Simulation summary

| compound | space group | system | theory | remark | result |
|---|---|---|---|---|---|
| Fe3Al2Si | P-3m1 | +1% (0001) biaxial strain | TASK | doubtful | density of states within about 0.2 eV of the Fermi level 0.780 states/eV per atom; spin polarisation near the Fermi level -67.18 %; largest spin moment on one atom 1.153 μB |
| La3Zn2Cd4 | C2/m | - | vdW-DF3-opt1 | - | density of states within about 0.2 eV of the Fermi level 0.757 states/eV per atom |
| ScNb3C2P2 | P3m1 | uniaxially strained by +1% along [1-100] | r2SCAN+D3(BJ) | - | density of states within about 0.2 eV of the Fermi level 0.218 states/eV per atom |
| Ca2Pd6Ga | C2/m | uniaxially strained by +2% along [100] | rev-vdW-DF2 | - | density of states within about 0.2 eV of the Fermi level 0.372 states/eV per atom |
| ZrTe | P-6m2 | +3% strain along [1-100], no Poisson relaxation | v2-sregTM | doubtful: the average over energy may be far from the value at the Fermi level itself, and can even change the other way | density of states within about 0.2 eV of the Fermi level 0.165 states/eV per atom |
| CrB-type VB | Cmcm | -4.5% uniaxial strain along [010] | r²SCAN | - | density of states within about 0.2 eV of the Fermi level 0.272 states/eV per atom; mean Fermi velocity 3.797 10⁵ m/s; energy relative to the unstrained cell 41.19 meV/atom; uniaxial stress, positive in tension -33.71 GPa |
| MgY2GaO | P4/mmm | - | r²SCAN | - | density of states within about 0.2 eV of the Fermi level 0.605 states/eV per atom |
| BaTaO3 | Pm-3m | - | GGA-PBEsol | - | density of states within about 0.2 eV of the Fermi level 0.229 states/eV per atom |